{"formula": "free-standing Hf0.5Zr0.5O2 slab (parent phase: polar orthorhombic Pca21, orientation: (011), cation layers: 8)", "case": "polarization along the c axis, alternating Hf/Zr layers, coverage of 5 H2O per 37 Å² on each surface", "xc": "LDA on r2SCAN+rVV10 geometries", "remark": "the same calculation in r2SCAN+rVV10 missed its lab check; includes the effect of the field from its faces' net charge; rough, as the bare film leaves this phase", "energy change from the bare film (per H2O taken up, negative if favorable) [eV]": -1.336}
{"formula": "a free-standing (001) film of 6 cation layers cut from polar orthorhombic (Pca21) HfO2", "case": "polar axis c, with 2 HCl taken up on each face per 26 Å² cell, faces named by its polarization as cut", "xc": "r2SCAN+rVV10", "remark": "not checked against measurements; the film left that phase as it relaxed, and what it became depends on the search; rough, as the bare film leaves this phase", "energy change from the bare film (per HCl taken up, negative if favorable) [eV]": -1.604}
{"formula": "free-standing ZrO2 slab (parent phase: polar orthorhombic Pca21, orientation: (011), cation layers: 6)", "case": "polar along c, added OH⁻/H⁺ ion pairs at 1 per 38 Å² cell, anion on the positive face and cation on the negative", "xc": "LDA on r2SCAN+rVV10 geometries", "remark": "not checked against measurements; rough, as the bare film leaves this phase", "energy change from the bare film (per pair of charges put on the faces, taking up H2O, negative if favorable) [eV]": -0.787}